Simulation summary

## Sn₆Ru₄Sc in I-42m, no. 121
hybrid DFT (HSE06) results
density of states within about 0.4 eV of the Fermi level: 0.476 states/eV per atom